DFT (r2SCAN) gives tetragonal Y2PdCu3Ga4 (space group P-4m2, #115) an elastic constant C11 of 150 GPa, an elastic constant C12 of 67.2 GPa, an elastic constant C13 of 98.6 GPa, an elastic constant C33 of 142 GPa, an elastic constant C44 of 51.2 GPa and an elastic constant C66 of 42.1 GPa.